Simulation summary

Ca₂SnAs₂ (P4/mbm) by r2SCAN+rVV10 → atomic volume 24.3 Å³/atom
Yb2Zn17 (R-3m) by r2SCAN meta-GGA → ytterbium 5d occupation number per atom 3.2, EF-referenced center of mass of the occupied Yb 5d partial DOS -2.90 eV, ytterbium 4f occupation number per atom 13.7, EF-referenced center of mass of the occupied Yb 4f partial DOS -0.31 eV, zinc 3d occupation number per atom 10, EF-referenced center of mass of the occupied Zn 3d partial DOS -7.74 eV
ZrC₅H₅Br₃ (P1̄) by r2SCAN+rVV10 → calculated Eg (direct) 2.66 eV
Ba3Zn4Sn4 (Immm) by r2SCAN meta-GGA → bulk modulus K 43 GPa
YMo₂Fe₂ (I4/mmm) by r2SCAN meta-GGA → electronic density of states at the Fermi level N(EF) 0.78 per eV per atom
Y₆FeSi₂S₁₄ (P3) by r2SCAN meta-GGA → mean Bader basin volume V_Bader of Y 14.5 Å3, mean Bader basin volume V_Bader of Fe 10.8 Å3, mean Bader basin volume V_Bader of Si 5.3 Å3, mean Bader basin volume V_Bader of S 26.2 Å3
Y₅Au₂Bi (I4/mcm) by r2SCAN meta-GGA → dip position in the reflection spectrum 400 nm, reflectance at the local minimum of the reflection spectrum 35 %
Sr₃Mg₂Cu₂P₄ (P3̄m1) by r2SCAN meta-GGA → average partial charge on strontium by Bader partitioning 1.43 e, average partial charge on magnesium by Bader partitioning 1.61 e, average partial charge on copper by Bader partitioning -0.05 e, average partial charge on phosphorus by Bader partitioning -1.85 e
Y₄Pt₂O (P2₁/m) by r2SCAN meta-GGA → calculated energy band gap 0.00 eV
Ta₈Nb₃ (C2/m) by r2SCAN meta-GGA → tantalum 5d occupation number per atom 4.0, EF-referenced center of mass of the occupied Ta 5d partial DOS -1.69 eV, niobium 4d occupation number per atom 4.4, EF-referenced center of mass of the occupied Nb 4d partial DOS -1.68 eV
Hf₂TiNi₂Pt₂As₄ (Pm) by r2SCAN meta-GGA → average partial charge on hafnium by Bader partitioning 1.79 e, average partial charge on titanium by Bader partitioning 1.43 e, average partial charge on nickel by Bader partitioning -0.21 e, average partial charge on platinum by Bader partitioning -0.93 e, average partial charge on arsenic by Bader partitioning -0.68 e
RbTlCu2Br4 (I222) by HSE06 hybrid DFT → calculated energy band gap 3.72 eV